formula & symmetry & system & theory & remark & result \\
\hline
tetragonal Au4Ca2GaGe3 & P-4m2 & at 4 GPa & AM05 & doubtful: the average over energy may be far from the value at the Fermi level itself, and can even change the other way & density of states within about 0.2 eV of the Fermi level 0.372 states/eV per atom \\
SrCaCo4C4 & I422 & - & r2SCAN & - & density 4.527 g/cm³; mean distance to the nearest neighbour 2.031 Å; lattice constant a 6.079 Å; lattice constant c 8.167 Å; mean distance from the C site to its 3 nearest neighbours 1.786 Å \\
monoclinic C12H16CdN2S8 & C2/m & - & rVV10 & - & electron effective mass 1.53 electron masses \\
tetragonal MoNb3W4 & P4/mmm & - & SCAN+rVV10 & - & computed band gap 0.00 eV \\
rhombohedral Co4PtTi3 & R-3m & - & AM05 & - & volume 12.3 Å³ per atom \\
tetragonal AuO4S & I-4 & - & revTPSS & doubtful: a missing or small moment may come from starting with too little spin, or none & density of states within about 0.2 eV of the Fermi level 0.679 states/eV per atom \\
tetragonal BaO6Ta4 & P4/mmm & - & PBEsol & - & formation energy -2.56 eV per atom \\
monoclinic Ag2GeS3SeSr & P2 & - & HSE06 & - & computed band gap 1.27 eV \\